Simulation summary

## hydroxylated (-111) surface of monoclinic HfO2 with 2.3 terminal and 2.3 bridging OH groups per nm², surface Hf atom (bonded to 6 O, and to N of the adsorbate; 1.8 Å below the adsorbate-free surface's top heavy atom; one of 2 alike) beside the adsorbed product of the step O-H* + Hf(NEtMe)4 → O-Hf(NEtMe)3* + HNEtMe, at a coverage of 0.76/nm²
HSE06 ΔSCF on r²SCAN+rVV10 geometries results
remark: its lab check passed, but had no case like this; the product may have lower forms; less sure for a transition metal in a compound
ΔEB(Hf 4f7/2) relative to the substrate line: -0.01 eV

## a-SiO2 (4.1 OH/nm²), Hf atom (in C7H11HfN; bonded to N and 5 C, and to 2 O of the surface) of the adsorbed product of the step O-H* + O-Hf(C5H5)(NMe2)2* → (O)2Hf(C5H5)(NMe2)* + HNMe2 (earlier: HfCp(NMe2)3 binds at O-H and loses NMe2 as HNMe2), at a coverage of 0.69/nm²
HSE06 ΔSCF on r²SCAN+rVV10 geometries results
remark: not checked against measurements; one small patch, and a learned potential made the glass; the surface is metastable, as it has a lower form; the product may have lower forms; less sure for a transition metal in a compound
shift in Hf 4f7/2 binding energy from that of Hf bound to 3 N and 5 C in tris(dimethylamido)cyclopentadienylhafnium vapour: 2.02 eV

## (0001) surface of β-Si3N4 with OH and NH coverages of 6.0 and 6.0 nm⁻², Hf atom (in Cl3Hf; bonded to 3 Cl, and to O of the surface) of the adsorbed product of the step O-H* + HfCl4 → O-HfCl3* + HCl, at a coverage of 0.67/nm²
r²SCAN ΔSCF on r²SCAN+rVV10 geometries results
remark: not checked against measurements; the surface is metastable, as it has a lower form; the product may have lower forms; less sure, as electrons probably drifted into a level that the hole pulls down; less sure for a transition metal in a compound
Hf 4f7/2 core-level shift with respect to Hf bound to 4 Cl atoms in gaseous HfCl4: -0.87 eV
final-state term of ΔBE(Hf 4f7/2) vs. gas-phase HfCl4 (reference Hf bonded to 4 Cl): -0.85 eV